Calculated properties

- monoclinic SnWMoSe6 (Cm): rVV10 formation enthalpy -0.29 eV/atom
- rhombohedral La2MnNiO6: rVV10 formation enthalpy -2.71 eV/atom
- AgCuIn2SeS3 (P1): DFT (r2SCAN) formation enthalpy -0.60 eV/atom
- orthorhombic ScInAuAl (Pmmm): WC (remark: doubtful: it includes the strain energy of another functional's geometry) formation enthalpy -0.54 eV/atom
- xenotime-type LuAsO4: DFT-PBEsol formation enthalpy -2.42 eV/atom
- tetragonal Zr3NbAg2 (P4/mmm): DFT (r2SCAN) formation enthalpy 0.01 eV/atom
- HfTiSe4 (P21): DFT (r2SCAN) formation enthalpy -1.24 eV/atom
- rhombohedral Sc4YAl3N8 (R3m): WC (remark: doubtful: it includes the strain energy of another functional's geometry) formation enthalpy -1.92 eV/atom